First-principles data

Hf1 Hg1 Pd1 in P4/nmm, at the lattice parameters of MgHfPd by BEEF-vdW → density of states within about 0.2 eV of the Fermi level 0.520 states/eV per atom
Ba1 Cd1 Sn1 in P6₃/mmc by r2SCAN+SOC → volume 34.4 Å³/atom
Al3 In2 P2 Sb3 in R3m by mBEEF → energy of formation -0.29 eV/atom
Al1 Nb1 in Cmmm by HSE06 hybrid DFT → calculated band gap 0.00 eV
Ni1 Ru2 in P3̄m1 by HSE06 hybrid DFT → density of states within about 0.2 eV of the Fermi level 0.940 states/eV per atom, mean Fermi velocity 5.206 10⁵ m/s
Al2 As3 In2 Sb1 in P4̄m2, -1.5% uniaxial deformation along [001] by r2SCAN meta-GGA → energy relative to the unstrained cell 1.071 meV/atom, uniaxial stress, positive in tension -0.831 GPa
Ba3 Mo1 O6 in C2/m by AK13 (remark: doubtful) → mean electron mass 1.52 m_e
Ag3 Al2 Ga1 Li3 Sc3 in Imm2, under biaxial strain of -0.5% in the (001) plane by DFT (PBEsol) → volume 16.3 Å³/atom
O5 Pt3 S1 in R3 by r2SCAN+D3(BJ) → hole mass (harmonic mean over directions) 1.771 m_e, highest zone-centre vibration of the computed cell 600.8 cm⁻¹
Au1 Co2 Fe2 Ti1 in Imm2, under biaxial strain of -1% in the (001) plane by rev-vdW-DF2 (remark: doubtful) → net moment 1.05 μB/atom
Ca6 Se3 Te2 in C2/m by DFT-LDA (remark: doubtful: it includes the strain energy of another functional's geometry) → energy of formation -1.68 eV/atom
Ca3Sn in Pm-3m by PBEsol+D3(BJ) → volume 28.6 Å³/atom
C6 Si5 Sn1 in P3m1, under biaxial strain of -0.8% in the (0001) plane by DFT (PBEsol) (remark: without LO-TO splitting) → top optical phonon 930 cm-1
As1 P1 Si1 Zn1 in I2₁2₁2₁ by DFT (PBEsol) → energy of formation -0.24 eV/atom
Cu1 Ir1 Ru1 Ta1 in Pmmm by DFT (PBEsol) → volume 14.0 Å³/atom
Ca3 S8 Sn1 Sr3 in R3̄m, +3% uniaxial deformation along [112̄0] by DFT (PBEsol) → energy relative to the unstrained cell 4.777 meV/atom, uniaxial stress, positive in tension 1.988 GPa
Ga1 H4 In1 Rb2 in Amm2 by DFT-LDA → hole mass (harmonic mean over directions) 0.260 m_e
stannite Cu₂CdSiTe₄, -2% uniaxial deformation along [100] by r2SCAN meta-GGA → lowest optical phonon at the zone centre (negative if imaginary) 43.93 cm⁻¹
La1 Lu1 O8 Ta2 in C2 by PBE0-1/3 → lowest optical phonon at the zone centre (negative if imaginary) 98.99 cm⁻¹
BaGaTaO5 in C2/c by HLE16 → calculated band gap 3.42 eV
As3 Ga6 P1 Sb2 in P4̄m2 by r2SCAN meta-GGA → volume 24.2 Å³/atom
Mg3 O4 Zn1 in Pmmm, under biaxial strain of +2.4% in the (001) plane by PET-OMAD-S (machine-learned potential) → energy relative to the unstrained cell 11.93 meV/atom, mean in-plane stress, positive in tension 8.006 GPa
Al3 Co1 Ni1 Ru1 in P4mm, ε_biax = +2% in the (110) plane, all other strains zero by HSE06 hybrid DFT (remark: without LO-TO splitting) → top optical phonon 387 cm-1
SrCaTi2O6 in Imm2 by DFT (PBEsol) → lowest optical phonon at the zone centre (negative if imaginary) -82.00 cm⁻¹